Calculated properties

* amorphous SiO2 film on a monolayer of MoS2, added F atom (bonded to 2 Mo at 2.12 to 2.13 Å with an angle of 95°; 1.8 Å into the monolayer MoS2 from the interface) at an S vacancy with added 2 F (charge -1; spin moment 1 μB; 0.7 Å into the monolayer MoS2 from the interface) in a stack: r2SCAN ΔSCF on HSE06+D3(BJ) geometries (remark: atoms' shifts narrowly missed their lab check; one small model of the interface; the mean of any spin-split line; includes a wider rearrangement of the stack; atoms move off their sites) core-level F 1s binding energy (from the valence band maximum of monolayer MoS2, calibrated to one measured line) 683.45 eV
* OH/H-terminated Si(100)-(2×1) (one of each per dimer, all OH on the same side of the dimer row), F atom (bonded to Si of the surface; one of 2 alike) of reacted SF4 (split into F2S (with no bond to the surface) and 2 × F (on Si)), surface concentration Γ = 0.85 nm⁻²: r2SCAN ΔSCF on r2SCAN+rVV10 geometries (remark: its lab check passed, but had no case like this; the surface is metastable, as it has a lower form; other products may be lower) core-level F 1s binding energy (from the vacuum level of the adsorbate-free surface, calibrated to one measured line) 690.35 eV